Formula, Symmetry, System, Functional, Result
PbCd2Se3, C2/c, -, PBEsol, lowest optical phonon at the zone centre (negative if imaginary) 45.39 cm⁻¹
Ti2NiPtGe2, P-4m2, -, r2SCAN+rVV10, volume 16.1 Å³ per atom
ScRh2Si2, I4/mmm, "substitutional Pt on the Rh site, sublattice concentration 1/10", SCAN, density of states within about 0.4 eV of the Fermi level 0.394 states/eV per atom
MgIrP(100) surface, Pnma, 9.5 Å thick film, HSE06, density of states within about 0.2 eV of the Fermi level 0.278 states/eV per atom